amorphous In-Ga oxide (In:Ga = 1:2), Ga atom (neighbours O at 1.81, 1.82 and 1.90 Å; H at 1.62 Å; nearest metal Ga at 3.15 Å; 1.62 Å from the defect) at an O vacancy holding one H (charge +1; as H on metal; the missing O was bonded to 2 In and 1 Ga; nearest metals Ga at 1.7 Å, In at 2.1 Å, In at 2.3 Å, Ga at 3.4 Å and Ga at 3.5 Å)
functional: r2SCAN ΔSCF
remark: not checked against measurements; a learned potential made the glass; without the cell's charged background, about 0.2 eV higher per unit of positive charge
Ga 2p BE shift vs. mean Ga BE of the defect-free film: 0.27 eV

non-crystalline In-Ga oxide of metal composition In:Ga = 1:5, Ga atom (with a share of the trapped electrons; neighbours O at 1.89, 1.91 and 1.92 Å; nearest metal Ga at 2.44 Å; 4.76 Å from the defect) at interstitial H (charge -1; as a hydroxyl; nearest metals Ga at 2.2 Å, In at 2.6 Å, Ga at 2.8 Å, Ga at 2.8 Å and Ga at 3.1 Å)
functional: HSE06 ΔSCF on r2SCAN geometries
remark: not checked against measurements; a learned potential made the glass; metals trap two of the electrons, and in HSE06 such forms are almost never as stable as charge +1; includes a lasting rearrangement of the glass; without the cell's charged background, about 0.2 eV higher per unit of positive charge
Ga 2p BE shift vs. mean Ga BE of the defect-free film: -0.86 eV

non-crystalline Ga-Zn oxide of metal composition Ga:Zn = 5:1, Ga atom (with a share of the trapped electrons; neighbours O at 1.86, 1.86 and 1.91 Å; nearest metal Ga at 2.40 Å; 1.43 Å from the defect) at an O vacancy (charge 0; the missing O was bonded to 3 Ga; nearest metals Ga at 1.4 Å, Ga at 1.6 Å, Ga at 2.6 Å, Ga at 3.3 Å and Ga at 3.3 Å)
functional: LAK ΔSCF on r2SCAN geometries
remark: not checked against measurements; a learned potential made the glass; includes a lasting rearrangement of the glass
Ga 2p BE shift vs. mean Ga BE of the defect-free film: -0.26 eV

amorphous indium gallium zinc oxide with an atomic ratio of In:Ga:Zn = 1:4:1, Ga atom (neighbours O at 1.83, 1.85, 1.85 and 1.95 Å; nearest metal Ga at 3.07 Å), defect-free, quenched sample 7
functional: r2SCAN ΔSCF
remark: not checked against measurements; a learned potential made the glass
Ga 2p BE shift vs. mean Ga BE of the defect-free film: 0.37 eV